Calculated properties

We ran r2SCAN+rVV10 with HSE06 band edges on Mg_i in In1 Sb1 (each chemical potential set to the energy per atom of the pure element) (remark: an unsure finite-size correction; a lower state may be missing; not checked against measurements) and found that its formation energy for EF in the middle of the band gap is -0.01 eV and its ground-state defect charge for EF − EV = Eg/2 is 2 e.
When the formation of [MoO2(C6H5O2)2] from [MoO2(C6H5O2)(OH)(H2O)] and C6H6O2 in aqueous solution with release of 2 H2O (ligand, in any protonation state: catecholate) is calculated with r2SCAN-D4/SMD//B3LYP-D4 with no outer waters (remark: not checked against measurements, and ωB97M-V/SMD's mean absolute error on binding constants is 8.1 log units), the log K at 25 °C is 0.2.
We ran RPBE on r2SCAN+rVV10 geometries on one tantalum atom on an unsupported InSe monolayer with one selenium vacancy on the upper side (remark: not checked against measurements; may not be converged; a lower state that displaces an atom of the sheet isn't counted) and found that its penetration barrier through the sheet from the most stable site is 0.82 eV.
When Ga–O bond cleavage in Ga(OH)F(H2O)-OGa(OH)2(H2O) (a cluster model of Ga2O3) by H3PO4 in aqueous solution (with 3 extra explicit water molecules and 1 M etchant, route where the new group first attaches to the metal) is calculated with ωB97M-V/SMD//B3LYP-D4 (remark: this method missed its lab check; the metal has fewer neighbors than in many solids, so may react far more easily than its film; the metal may hold too few waters; ωB97M-V's barriers on metals are below measured ones; forms with a further bridge, which can be much lower, were left out), the Δ‡G at 25 °C (greatest increase from the reactants or any preceding local minimum) is 50.7 kJ/mol and the per-bond log10 TST rate (rate in s⁻¹) for 1 M etchant at T = 25 °C is 3.9.
We ran rev-vdW-DF2 on CH3C(O)CHCCH2(ads) on IrAl(110) with Al/Ir termination and found that its ΔZPE_ads is 0.08 eV, its Bader net charge Q_ads is -0.84 e, its Δφ on adsorption at 1.02 nm² per adsorbate is -0.86 eV and its top harmonic vibrational frequency of the adsorbed species is 3054 cm^-1.
When wurtzite Al0.75Sc0.25N with Mg on 2.08% of the cation sites and Si on 2.08% of the cation sites (stress-free, one quasi-random Al34Sc12SiMgN48 cell, single domain) is calculated with LDA (remark: not checked against measurements), the e33 is 2.41 C m⁻², the e31 is -0.76 C m⁻², the e15 is -0.31 C m⁻² and the clamped-film piezoelectric coefficient e31,f is -2.15 C m⁻².
When the reaction O-Si(nPr)(OMe)2* + H2O → O-Si(nPr)(OH)(OMe)* + MeOH (co-reactant's ligand exchange; following O-H* + Si(nPr)(OMe)3 → O-Si(nPr)(OMe)2* + MeOH; the grafted Si is bonded to one O of the surface) on α-cristobalite SiO2(101) with 4.9 single silanols per nm² (1.63 nm² cell) is calculated with ωB97M-V//r2SCAN+rVV10 with a CCSD(T) cluster correction (remark: r2SCAN+rVV10 missed its lab check on barriers; a higher saddle may lie on the way), the transition-state energy relative to the adsorbed state is 1.54 eV, the apparent barrier referenced to separated reactants is 0.88 eV and the reverse activation energy from the adsorbed products is 1.27 eV.
We ran ωB97M-V/SMD//B3LYP-D4 with 12 explicit outer waters on the aqueous equilibrium [WO3(OH)]⁻ + C6H8O7 ⇌ [WO2(C6H6O7)(OH)]⁻ + H2O (ligand, in any protonation state: citrate) (remark: not checked against measurements, and ωB97M-V/SMD's mean absolute error on binding constants is 1.8 log units) and found that its log K at 25 °C is 9.3 and its standard Gibbs free energy of reaction at 25 °C is -52.8 kJ/mol.
We ran ωB97M-V without VV10//ωB97X-D3(BJ) on gaseous PH2(CF3) (name: (trifluoromethyl)phosphine) (remark: not checked against measurements) and found that its electronic contribution to the mean static polarizability is 6.44 Å3.
When gaseous ZnEt(SH)⁻ (doublet, anion of: ethyl(sulfanyl)zinc) is calculated with ωB97X-D3(BJ), the distance from the zinc centre to a ligand carbon atom is 2.042 Å, the distance between Zn and S is 2.331 Å and the C–Zn–S valence angle is 117 °.
We ran DD-PBE0 on HSE06 geometries on the (B_Si + Mn_i) complex in Si (charge 0, spin 2, about Cs symmetry, nucleus: Si with 4 Si at 2.35 to 2.47 Å and 1 Mn at 2.41 Å, 2.41 Å from the atom with the most spin) and found that its Voronoi spin population of the atom is 0.078 electrons.
We ran rev-vdW-DF2 on the reaction CH3C(CH2)C(CH3)CHO* + O* → CH3C(CH)C(CH3)CHO* + OH* on Ru(10-15) (remark: this method missed its lab check) and found that its barrier height from the separately adsorbed reactants is 1.95 eV.
We ran GGA-PBEsol on the band of the bend of OH bonded to two Sn (the lower in wavenumber of 2 such; 6 modes per cell) on hydroxylated rutile SnO2(110), with 4.7 terminal OH and 4.7 bridging OH per nm² (1.3 nm² surface cell) (remark: such values missed their lab check in r2SCAN+rVV10) and found that its harmonic band position averaged over modes with intensities as weights is 1112 cm^-1.
We ran r2SCAN on r2SCAN+rVV10 geometries on the reaction Si-OH + HF → Si-F + H2O of one molecule with one Si-OH bond in Si36O75H6 model of amorphous SiO2 with a 1:6 OH-to-Si ratio (at one 1.62 Å bond selected for a low transition-state energy, attacked Si coordinated by 4 O, leaving O by 1 H and 1 Si, Si–O–H angle 122°) (remark: barely checked against measurements; the glass is a bond-switching model; probably about 0.2 eV too low, to judge by coupled cluster on molecules; the highest of 2 saddles; counted from a lower form of the glass) and found that its energy of the transition state with respect to the separated reactants (free molecule and glass) is 0.52 eV.
We ran r2SCAN+rVV10 on tetragonal (P42/nmc) Hf0.5Zr0.5O2 with Ti on 6.25% of the cation sites (clamped to the polar phase's (111) plane at -1% biaxial strain, in its own lowest orientation, one quasi-random Hf15Zr15Ti2O64 cell) (remark: the tetragonal cell is distorted, and is tetragonal only on average) and found that its ECN of Ti is 4.3, its mean bond length at Ti sites is 1.882 Å, its ECN of Hf is 6.3, its mean bond length at Hf sites is 2.115 Å, its ECN of Zr is 6.7 and its mean bond length at Zr sites is 2.149 Å.
When an In atom (with a share of the trapped electrons; neighbours O at 2.08, 2.14, 2.26, 2.31 and 2.51 Å; nearest metal Zn at 2.89 Å; 1.88 Å from the defect) at an O vacancy (charge 0; the missing O was bonded to 2 In and 2 Zn; nearest metals Zn at 1.5 Å, Zn at 1.9 Å, In at 1.9 Å, In at 2.4 Å and Ga at 3.5 Å) in amorphous phase of InGaZnO4 (270 K/ps quench) is calculated with LAK on r2SCAN geometries (remark: such values missed their lab check, which had only other elements; a learned potential made the glass), the QCC C_Q for In-115 is 310 MHz and the quadrupolar asymmetry parameter ηQ is 0.69.
We ran one-shot HSE06 on r2SCAN+rVV10 orbitals and geometries on an unsupported (111) nanosheet comprising 2 cationic layers of orthorhombic Pca21-ZrO2 (polarization along c, 1 OH⁻ adsorbed on the positive surface and 1 H⁺ on the negative surface per 46 Å² cell) (remark: this method missed its lab check; sensitive to the arrangement of H; the k-mesh can miss a band edge) and found that its IP (bulk VBM, P⁺ surface) is 7.64 eV and its bulk-referenced IP on the negative side of the polarization is 7.32 eV.
We ran CCSD(T)//ωB97X-D3(BJ) on the gas-phase dissociation PN → P + N (parent molecule: phosphorus mononitride) (remark: not checked against measurements) and found that its bond cleavage energy at 0 K is 6.07 eV.
When Pd_1 on Mo(110) is calculated with GGA-PBEsol (remark: the same calculation in r2SCAN+rVV10 missed its lab check on metal adatoms), the adatom adsorption energy, E_ads = E(slab+atom) − E(slab) − E(atom) is -4.830 eV.
We ran r2SCAN-D4//ωB97X-D3(BJ) on the gas-phase dissociative ionization e⁻ + BH2(AsH3) → BH2 + AsH3⁺ + 2 e⁻ (remark: not checked against measurements; the neutral has a lower form) and found that its thermochemical threshold at 0 K is 10.94 eV.
We ran ωB97M-V//ωB97X-D3(BJ) on the gas-phase dissociation APTES⁺ → CH3CH2OSi(OCH2CH3)CH2CH2CH2NH2 + OEt⁺ (rearranged) (parent molecule: (3-aminopropyl)triethoxysilane) (remark: not checked against measurements) and found that its dissociation energy at 0 K is 3.59 eV.
We ran LAK on r2SCAN geometries on a Zn atom (bonded to 5 O; to 4 O without the defect; 2.59 Å from the defect) at interstitial H (charge -1; as a hydroxyl; nearest metals Zn at 2.6 Å, Ga at 2.6 Å, In at 2.8 Å, Ga at 2.9 Å and Zn at 3.3 Å) in amorphous phase of In-Ga-Zn-O with 3:2:1 cation stoichiometry (remark: such values missed their lab check; a learned potential made the glass; metals trap two of the electrons, and in HSE06 such forms are almost never as stable as charge +1; includes a lasting rearrangement of the glass) and found that its ⁶⁷Zn quadrupolar coupling constant C_Q is 20.0 MHz.
When CCHCHCC adsorbed on Cu(111) is calculated with optB88-vdW//rev-vdW-DF2 (remark: the same calculation in rev-vdW-DF2 missed its lab check), the E_form using CH4 gas and H2 gas as references is 8.37 eV.
When the gas-phase dissociation WO(NMe2) → W(NMe2) + O is calculated with PBE0-D3(BJ)//ωB97X-D3(BJ) (remark: not checked against measurements), the bond cleavage energy at 0 K is 7.38 eV.
We ran optB88-vdW//rev-vdW-DF2 on H loss from SiH2OC(CH3)(CHC(CH3)(O))* to form SiHOC(CH3)(CHC(CH3)(O))* + H* on IrSi(011) (Si-terminated, axis convention b < a < c) (remark: the same calculation in rev-vdW-DF2 missed its lab check) and found that its activation energy (Ea) relative to the adsorbed reactant state is 0.15 eV.
When rutile-structured TiO2 with 1 yttrium substituted for titanium and 1 interstitially incorporated lithium per 8 formula units (most stable configuration found, cell and ions fully relaxed, P1 symmetry, ideal rutile axes (a ≤ b)) is calculated with PBEsol on r2SCAN+rVV10 geometries (remark: this method missed its lab check), the a-axis high-frequency permittivity ε∞ is 5.67, the electronic dielectric constant ε∞ along b is 5.89 and the optical dielectric constant along the c axis is 6.94.
We ran ωB97X-D3(BJ) on gaseous AlMe2(nPr) (name: dimethyl(propyl)aluminium) and found that its Hirshfeld charge on Al is 0.57 e, its Hirshfeld charge q(CH3) of each methyl ligand is -0.20 e and its Hirshfeld charge on the propyl ligand is -0.17 e.
When Me-amd adsorbed on Al/Ni-terminated NiAl(110) (Me-amd: N,N'-dimethylacetamidinate) is calculated with r2SCAN+rVV10//rev-vdW-DF2 (remark: the same calculation in rev-vdW-DF2 missed its lab check), the reaction energy to form it from the gases CH4, NH3 and H2 is 3.71 eV.
When the etch step (*Ge)2(*GeH)GeH + H2O(g) → (*Ge)(*GeH)GeH(OH) + *GeH (H2O breaking the Ge-Ge back bond) on Ge(100)-(2×1):H with one H on each dimer atom (1.28 nm² supercell) is calculated with ωB97M-V//r2SCAN+rVV10 (remark: not checked against measurements), the binding energy of the reactant on the surface before reaction (negative if bound) is -0.26 eV and the ΔE_rxn (separated reactants → product) is 0.75 eV.
When CH2CH* → C2H2* + H* on N/Ti-terminated TiN(100) is calculated with RPBE//rev-vdW-DF2 (remark: not checked against measurements), the ΔE_rxn (species adsorbed separately) is 1.73 eV.
We ran rev-vdW-DF2 on the reaction Ir(acac)* + O* → Ir* + CH3C(O)2CHC(CH3)O* on Ir(111) (acac: acetylacetonate) (remark: this method missed its lab check; the saddle is only one stage's, and another may be higher; DFT didn't follow the whole path) and found that its barrier height from the separately adsorbed reactants is 1.66 eV.
When the reaction O-H* + MoO2Cl2 → O-MoO2Cl* + HCl at a full inhibitor layer of acetic acid (bound by AcOH + OH* → C2H3O2* + H2O; 3.4 per nm²), less one molecule per cell, on OH-terminated a-WO3 (4.1 OH/nm²) as a model for tungsten native oxide (surface cell area 1.46 nm²) is calculated with r2SCAN+rVV10 (remark: one patch of a glass that a learned potential made), the d(H–Cl) of the reacting pair at the TS is 1.46 Å, the d(Mo–O) of the reacting pair at the TS is 2.15 Å, the d(O–H) of the reacting pair at the TS is 1.34 Å and the d(Mo–Cl) of the reacting pair at the TS is 2.79 Å.